Calculated properties

ReCaF6 [R-3, rhombohedral] (uniaxial [0001] strain of -1.6%) was studied in B1WC, where its extinction coefficient at 589 nm equals 0.000. Within DFT (PBEsol), Bi2SrO6 [P-31m, trigonal] (uniaxial [11-20] strain of +3%) (remark: doubtful: two programs disagree under PBEsol) is found to have an extinction coefficient at 589 nm of 0.343.